Within r2SCAN+rVV10, TiCl4 on unpassivated GaSb(110) (coverage 0.63 per nm², intact) is found to have a minimum Ti-Sb distance between adsorbate Ti and surface Sb of 3.08 Å and a maximum adsorption-induced Ti–Cl bond length change of 0.105 Å.